Simulation summary

Q: What does HSE06 give for tetragonal Ta3Au(1 1 0) surface (P4/mmm) (slab thickness = 9.5 Å) (remark: doubtful)?
A: The density of states within about 0.2 eV of the Fermi energy is 0.658 states/eV per atom.